Calculated properties

InPt4Tb (space group F-43m)
functional: r2SCAN
colour CIELAB (L*): 81
colour CIELAB (a*): -6
colour CIELAB (b*): 3
colour CIELAB (C*): 6

CoMnYGe2 (space group I-4m2)
functional: r2SCAN
field gradient Vzz (Y): -1.61 ×10²¹ V/m²
field gradient's asymmetry (Y): 0.00
field gradient Vzz (Mn): -0.59 ×10²¹ V/m²
field gradient's asymmetry (Mn): 0.00
quadrupole coupling size (Mn): 4.72 MHz
highest NQR line (Mn): 1.41 MHz

Ga3Ru2Mg3 (space group P-62m)
functional: r2SCAN
absorption of a small sphere in water (400 to 700 nm): 18 μm²/μm³
absorption of a small sphere in water (700 to 1350 nm): 5.7 μm²/μm³

Tl2PbCuF6 (space group P-1)
functional: r2SCAN+U
sizes of spin moments (with spin-orbit coupling, Cu): 0.79 μB

V12Si3As (space group Pmmm)
functional: r2SCAN
field gradient Vzz (As): 0.67 ×10²¹ V/m²
field gradient's asymmetry (As): 0.17
quadrupole coupling size (As): 5.03 MHz
highest NQR line (As): 2.53 MHz

ScCoAg2F7 (space group Imma)
functional: r2SCAN+U shifted to the HSE06 gap
onset of direct absorption at 1 per μm: 4.39 eV
calculated onset above band gap: 1.30 eV
onset of direct absorption at 10 per μm: 5.87 eV
direct absorption at 589 nm: 0.00 per μm
efficiency of an ideal solar cell 0.5 μm thick by direct absorption: 0.3 %

VSc2Tl3S6 (space group C2/m)
functional: r2SCAN shifted to the HSE06 gap
refractive index at long wavelengths: 2.83
electronic permittivity: 8.01
refractive index at 589 nm: 2.95
birefringence at long wavelengths: 0.247
birefringence at 589 nm: 0.279
onset of direct absorption at 1 per μm: 1.29 eV

SnInAgY (space group Pmmm)
functional: r2SCAN
remark: metallic, and in good metals electrons carry most of the heat
bulk over shear modulus: 1.87
longitudinal sound speed: 3.95 km/s
transverse sound speed: 2.21 km/s
mean sound speed: 2.46 km/s
Debye temperature: 256 K
minimum lattice thermal conductivity: 0.57 W/(m K)

Pu3SrCs4O12 (space group Im-3m)
functional: r2SCAN
electron effective mass: 3.50 m_e

ZnP4 (space group P2_1/c)
functional: r2SCAN
gap slope with pressure: -107 meV/GPa
calculated gap slope with log volume: 7.10 eV
calculated least direct gap slope with log volume: 6.83 eV
hydrostatic bulk modulus: 66.4 GPa

SnHf4C3 (space group P6_3/mmc)
functional: r2SCAN
band centre from the Fermi level (filled shells, C 2p): -3.60 eV

Ir2EuP2 (space group P3_221)
functional: r2SCAN+U
mean spins with what they induce (Eu): 6.99 μB